Computed values

the reaction C2H5* → C2H4* + H* on Al-terminated Al3Ti(110) / optB88-vdW//rev-vdW-DF2 (remark: the same calculation in rev-vdW-DF2 missed its lab check) / forward barrier E_a,fwd, referenced to the adsorbed reactant: 1.34 eV
decomposition of adsorbed OCCHCO to adsorbed CHCO and adsorbed CO on the Ru(10-11) surface / RPBE//rev-vdW-DF2 / forward barrier E_a,fwd, referenced to the adsorbed reactant: 0.69 eV
the reaction H2* → 2 H* on Rh(111) precovered with 9.9 O per nm², 1.01 nm² cell / rev-vdW-DF2 (remark: this method missed its lab check on clean surfaces' barriers; the layer rearranges into a higher form than its reference, and a lower one may exist; the search may have missed a lower arrangement of the layer; getting through the layer probably has a higher barrier) / forward barrier E_a,fwd, referenced to the adsorbed reactant: 0.43 eV / transition-state energy relative to the separately adsorbed products: 0.46 eV / TS energy vs. gas-phase reactant: 0.36 eV
decomposition of adsorbed HCOOH to adsorbed HCO and adsorbed OH on Mo(110) with 10.7 preadsorbed F atoms per nm², surface cell area 1.12 nm² / optB88-vdW//rev-vdW-DF2 (remark: the same calculation in rev-vdW-DF2 missed its lab check on clean surfaces' barriers; the layer rearranges into a higher form than its reference, and a lower one may exist; the layer has a lower arrangement that the search missed; the barrier may be too high, as the path starts above the reactants' lowest state) / forward barrier E_a,fwd, referenced to the adsorbed reactant: 0.49 eV / transition-state energy relative to the separately adsorbed products: 2.01 eV